{"formula": "tungsten segregated at the Mo(110)∥N-terminated wz-AlN(000-1) coincidence interface", "case": "area per solute 0.84 nm², supercell with 6:5 surface cells, rotation angle 19.5°, in-plane strains in AlN of 1.4% and -0.6%", "xc": "r²SCAN", "remark": "not checked against measurements; an idealized interface, with no sites tried inside the AlN", "E_seg,FS (solute, bulk Mo substitutional site to Mo fracture surface, negative if bound) [eV]": 0.01}
{"formula": "Cl at the Mo(110)/TaN(0001) coincidence interface with Ta-terminated WC-type TaN", "case": "area per solute 1.05 nm², supercell with 15:14 surface cells, rotation angle 0.4°, in-plane strains in TaN of 1.4% and -0.7%", "xc": "r²SCAN", "remark": "not checked against measurements; an idealized interface, with no sites tried inside the TaN; the host has moments that may be an artifact", "E_seg,FS (solute, bulk Mo substitutional site to Mo fracture surface, negative if bound) [eV]": -6.31}
{"formula": "Ag at the Σ3 (111)[1-10] symmetric tilt grain boundary in bcc Mo", "case": "one solute atom per 0.69 nm²", "xc": "r²SCAN", "remark": "not checked against measurements", "surface segregation energy from a substitutional site in bulk Mo, solute at its most stable site on either fracture surface (negative if bound) [eV]": -2.31}
{"formula": "Al at the Mo(110)/TiN(001) coincidence interface", "case": "area per solute 0.84 nm², supercell with 12:10 surface cells, rotation angle 26.2°, in-plane strains in TiN of -1.9% and -4.1%", "xc": "r²SCAN", "remark": "not checked against measurements; an idealized interface, with no sites tried inside the TiN; the fracture surfaces are metastable", "free-surface segregation energy, solute on the TiN fracture surface, referenced to a substitutional site in bulk molybdenum (negative if bound) [eV]": 1.88}